Calculated properties

With DD-PBE0 on HSE06 geometries, we obtain for Mn_{Si} in zinc-blende GeSi (an ordered alloy, charge -2, spin 5/2, about Td symmetry) a spin population summed over all Ge atoms of 0.30 electrons, a spin population summed over all Mn atoms of 4.40 electrons and a spin population summed over all Si atoms of 0.29 electrons.
Calculations on N on Ge's site next to Si on Ge's site in diamond-cubic Ge (space group Fd-3m) (at the measured lattice, charge 0, spin 1/2, about Cs symmetry) with DD-PBE0 on HSE06 geometries yield a spin population summed over all Ge atoms of 0.90 electrons, a spin population summed over all N atoms of 0.09 electrons and a spin population summed over all Si atoms of 0.01 electrons.
Calculations on Rh_{Ge} in rutile germanium(IV) oxide (charge +1, spin 1, about D2h symmetry) with hybrid DFT (HSE06) yield a spin population summed over all Ge atoms of -0.01 electrons, a spin population summed over all O atoms of 0.93 electrons and a spin population summed over all Rh atoms of 1.09 electrons.
With hybrid DFT (HSE06), we obtain for Ge_{Si}-Naᵢ in alpha-quartz silicon(IV) oxide (space group P3₂21, #154) (charge 0, spin 1/2, about C1 symmetry) (remark: this charge is never the stable one) a spin population summed over all Ge atoms of 0.51 electrons, a spin population summed over all Na atoms of 0.00 electrons, a spin population summed over all O atoms of 0.48 electrons and a spin population summed over all Si atoms of 0.01 electrons.
With hybrid DFT (HSE06), we obtain for Ge_{Si}-Si_{N} in beta-trisilicon tetranitride (space group P6₃/m, #176) (charge +2, spin 1/2, on the N site with 3 Si at a mean 1.74 Å, about Cs symmetry) a spin population summed over all Ge atoms of 0.29 electrons, a spin population summed over all N atoms of 0.34 electrons and a spin population summed over all Si atoms of 0.37 electrons.